First-principles data

Formula; Symmetry; System; Theory; Remark; Result
single Rh adatom at an Ag-substituted A-type step of Rh(111), with every second edge atom replaced by Ag; -; -; RPBE; "the same calculation in r2SCAN+rVV10 missed its lab check on metal adatoms; the adatom is metastable, as it's lower once it enters or rearranges the surface; the added element's arrangement is assumed"; adsorption energy at the step's foot, from the free atom (negative if bound) -4.478 eV
amorphous InGaZnO₄; -; "Ga atom (bonded to 5 O; 3.59 Å from the defect) at an O vacancy holding one H (charge +1; as H on metal; the missing O was bonded to 3 In and 1 Zn; nearest metals In at 2.1 Å, In at 2.3 Å, In at 2.4 Å, Zn at 2.4 Å and Zn at 3.0 Å)"; r²SCAN; "not checked against measurements; a learned potential made the glass; without the cell's charged background, about 0.2 eV higher per unit of positive charge; with the core hole its sign may differ"; "initial-state Ga 1s binding-energy shift (relative to its element's mean in the defect-free film) -0.10 eV; initial-state Ga 1s binding-energy shift (relative to the same atom without the defect) -0.01 eV"
the gas-phase oxidative addition Ru(CH3)Cp(CO) + NH3 → RuH(CH3)(NH2)Cp(CO); -; -; transition-state theory with Eckart tunneling on PBE0-D3(BJ)//ωB97X-D3(BJ); "the same calculation in ωB97M-V missed its lab check on rates; may be far slower at low pressure"; "log10 of the rate constant in cm³ molecule⁻¹ s⁻¹ (100 °C, high-pressure limit) -19.6; log10 of the rate constant in cm³ molecule⁻¹ s⁻¹ (200 °C, high-pressure limit) -18.4; log10 of the rate constant in cm³ molecule⁻¹ s⁻¹ (300 °C, high-pressure limit) -17.6; log10 of the rate constant in cm³ molecule⁻¹ s⁻¹ (400 °C, high-pressure limit) -17.0"
free-standing ZrO₂ slab (parent phase: polar orthorhombic Pca21, orientation: (011), cation layers: 8); -; c as polar axis, F⁻ bound to the positive polar surface and F on O sites of the negative one, areal density 1 per 38 Å² each; r2SCAN+rVV10; not checked against measurements; "mean bond length of F bound to 2 cations (at the polarization's negative face) 2.21 Å; mean Bader charge of F bound to 2 cations (at the polarization's negative face) -0.79 e; mean bond length of O bound to 2 cations (at the polarization's negative face) 2.03 Å; mean Bader charge of O bound to 2 cations (at the polarization's negative face) -1.27 e; mean bond length of O bound to 3 cations (at the polarization's negative face) 2.13 Å; mean Bader charge of O bound to 3 cations (at the polarization's negative face) -1.32 e"
gaseous ZnCl2(CO); -; name: carbonyldichlorozinc; ωB97M-V without VV10//ωB97X-D3(BJ); -; dipole moment 2.43 D
amorphous In-Ga-Zn oxide (In:Ga:Zn = 3:1:2); -; "O atom (neighbours Zn at 1.93 Å (which has 4 O), Zn at 2.11 Å (4 O), In at 2.18 Å (5 O), In at 2.33 Å (5 O); 2.49 Å from the defect) at an O vacancy (charge +2; the missing O was bonded to 1 In and 3 Zn; nearest metals Zn at 2.2 Å, In at 2.3 Å, Zn at 2.5 Å, Zn at 2.5 Å and Zn at 3.4 Å)"; r²SCAN; "not checked against measurements; a learned potential made the glass; without the cell's charged background, about 0.2 eV higher per unit of positive charge; with the core hole its sign may differ"; "initial-state O 1s binding-energy shift (relative to its element's mean in the defect-free film) 0.51 eV; initial-state O 1s binding-energy shift (relative to the same atom without the defect) 0.82 eV"
amorphous indium gallium oxide (In:Ga = 1:2 in atomic ratio) with interstitial oxygen; -; at a site where it rests at charge 0 as a peroxide ion, with O bonded to Ga at 1.97 Å, Ga at 1.99 Å, and O bonded to Ga at 2.13 Å, In at 2.23 Å, Fermi level at the conduction band minimum, against ½O2; HISS; "a learned potential made the glass; not checked against measurements, and a related check on crystals missed; a single hole may be bound too weakly; one site in one model"; formation energy (charge -1) 0.29 eV
bare TiN(100) slab; -; "reaction [C5H7O2]* + MoF6 → F* + [C5H7O2]MoF5* at a full inhibitor layer of acetylacetone (enol) (bound by Hacac → C5H7O2* + ½ H2; 3.4 per nm²), 1.78 nm² supercell, gas pressure 10 Pa"; transition-state theory on rev-vdW-DF2//r2SCAN+rVV10; "not checked against measurements; each molecule is taken to wait as the bound ion; from a constrained structure, not a true saddle; its electronic state is in doubt; the adsorbed precursor is ionized, so this holds only at about one per cell; the final products' energy is unknown; with estimated vibrations"; "log10 of the net rate per site in s⁻¹, ignoring competing reactions (250 °C) -19.3; log10 of the net rate per site in s⁻¹, ignoring competing reactions (400 °C) -12.5; log10 of the net rate per site in s⁻¹, ignoring competing reactions (550 °C) -9.6"
Nb; Im-3m; r2SCAN structure; HSE06 + Boltzmann transport with a constant relaxation time; the same calculation in r2SCAN missed its lab check on Hall coefficients for a constant mean free path; ordinary weak-field Hall coefficient at 295 K (negative if electron-like) 0.816 ×10⁻¹⁰ m³/C
initially bare GaAs(110), after adsorbing 5.9 Cl per nm²; -; reaction Cl(g) → Cl(surface), 1.35 nm² cell; rev-vdW-DF2//r2SCAN+rVV10; "r2SCAN+rVV10 missed its lab check on metals; a rebuilt layer, which a real surface needn't reach"; mean reaction energy (from zero up to this coverage) -3.25 eV
hydrogen-terminated Si(001) 2×1 surface; -; "band of the scissor of GeH2 bonded to two Si (2 modes per cell) at the reacting site before the step H* + H* → H2(g) (with one atom from each of two neighbouring top atoms that aren't dimerised (GeH-H and GeH-H); each site atom also has an outer H), A_cell = 2.4 nm²"; rev-vdW-DF2; -; harmonic wavenumber (intensity-weighted mean) 814 cm-1
fluorinated bixbyite Y2O3(111), with 3.1 F per nm²; -; reaction Y(acac)2* + F* → Y vacancy + YF(acac)2(g) at a top Y atom (originally bonded to 3 O and 3 F), 1.94 nm² cell; ωB97M-V//r2SCAN+rVV10; "not checked against measurements; a state may be metastable"; desorption energy of the etch product 7.39 eV
a-In–Ga–Zn–O with cation ratio In:Ga:Zn = 4:2:3; -; O atom (bonded to 2 In and 1 Zn at 1.93 to 2.13 Å), melt-quench model no. 4, without defects; LAK on r2SCAN geometries; "such values missed their lab check; a learned potential made the glass"; quadrupole coupling C_Q of ¹⁷O 4.24 MHz
the gas-phase ion-pair formation e⁻ + HCOOH → HOCH⁺ + O⁻ + e⁻; -; parent molecule: formic acid; r2SCAN-D4//ωB97X-D3(BJ); not checked against measurements; thermochemical threshold energy at 0 K 14.86 eV
the reaction TaH3(Cp)* → TaH3* + (Cp)* on N-terminated ε-TaN(10-11); -; -; r2SCAN+rVV10//rev-vdW-DF2; this method puts whole depositions too far uphill; reaction energy (each species adsorbed separately) 0.70 eV
the gas-phase ligand exchange Co(CH2CHCH2)(CO)3 + Si2H6 → CoH(CO)3 + CH2CHCH2SiH2SiH3; -; -; ωB97X-D3(BJ); -; "Co-H distance (new bond in the first product) 1.50 Å; Co-H Mayer bond order (new bond in the first product) 0.70; Hirshfeld charge on the Co in the first product -0.07 e; Si-C distance (new bond in the second product) 1.89 Å; Si-C Mayer bond order (new bond in the second product) 1.04; Hirshfeld charge on the Si at the reaction site in the second product 0.23 e"
SiH₃Cl(ads) on surface-fluorinated monoclinic-phase HfO₂(-111) with 18.3 F per 100 Å²; -; 0.76 intact molecules per nm²; r2SCAN+rVV10; "not checked against measurements; the surface is metastable, as it has a lower form"; adsorption energy (negative if bound) -0.44 eV
a-In–Ga–Zn–O with cation ratio In:Ga:Zn = 3:1:1; -; "O atom (neighbours Ga at 1.83 Å (which has 4 O), Zn at 2.05 Å (4 O), In at 2.15 Å (6 O); H at 2.27 Å; 2.27 Å from the defect) at interstitial H (charge 0; as H on metal; nearest metals In at 1.9 Å, Ga at 2.0 Å, Zn at 2.4 Å, In at 3.5 Å and Zn at 3.6 Å)"; r²SCAN; "a learned potential made the glass; the structure isn't a minimum in HSE06; this form is never the stable one in HSE06"; "net s spin on the atom (in its PAW sphere) 0.002 electrons; net p spin on the atom (in its PAW sphere) 0.067 electrons"
Co at the (11-23)[1-100] symmetric tilt grain boundary in hcp Ru; -; substituting for Ru, 1.21 solute atoms per nm²; r²SCAN; the functionals differ on the solute's moment; magnetic moment of the Co solute 1.76 μB
gas-phase dissociative ionization e⁻ + YCl2(OMe) → YCl2⁺ + OCH3 + 2 e⁻; -; -; PBE0-D3(BJ)//ωB97X-D3(BJ); not checked against measurements; thermochemical threshold energy at 0 K 11.42 eV
polar orthorhombic (Pca21) ZrO2 with Al on 3.12% of the cation sites, Sc on 3.12% of the cation sites and compensating vacancies on 1.56% of the O sites; -; stress-free, one quasi-random Zr30AlScO63 cell; r²SCAN; not checked against measurements; "Hill bulk modulus 194 GPa; Hill shear modulus 91 GPa"
the reaction CH3NCCH2* → CH3N* + CH2C* on Ru/Si-terminated CsCl-type RuSi(110); -; -; harmonic transition-state theory on rev-vdW-DF2; this method missed its lab check on barriers; "log10 of the forward rate constant in s⁻¹ (200 °C) 4.2; log10 of the forward rate constant in s⁻¹ (300 °C) 5.9; log10 of the forward rate constant in s⁻¹ (400 °C) 7.1; log10 of the backward rate constant in s⁻¹ (300 °C, per site at unit coverages) 1.0; log10 of the reaction probability per collision from the gas (300 °C) 0.0"
ZB InAs; -; Cu at an interstitial site, charge state +1, free-carrier scattering neglected; PBEsol (partly with r2SCAN force constants) + T-matrix and Boltzmann transport; "the same calculation in r2SCAN missed its lab check on dopants that give free carriers; the defect's scattering is probably a little low; the host's gap nearly or wholly closes in this functional"; "lattice thermal conductivity at 300 K (1e17 defects/cm³) 20.8 W/(m K); lattice thermal conductivity at 300 K (1e18 defects/cm³) 20.6 W/(m K); lattice thermal conductivity at 300 K (1e19 defects/cm³) 18.9 W/(m K); lattice thermal conductivity at 300 K (1e20 defects/cm³) 13.2 W/(m K); lattice thermal conductivity at 300 K (1e21 defects/cm³) 6.76 W/(m K)"
clean α-Al₂O₃(0001); -; Cl atom (bonded to O of the surface) of reacted Cl2 (split into Cl (on O) and Cl (on Al)), surface concentration Γ = 0.73 nm⁻²; r2SCAN ΔSCF on r2SCAN+rVV10 geometries; "not checked against measurements; other products may be lower; less sure, as electrons probably drifted into a level that the hole pulls down"; "core-level Cl 2p3/2 binding-energy shift (relative to Cl bonded to Cl in gaseous Cl2) -2.62 eV; final-state (screening) part of the Cl 2p3/2 shift (relative to Cl bonded to Cl in gaseous Cl2) -2.17 eV"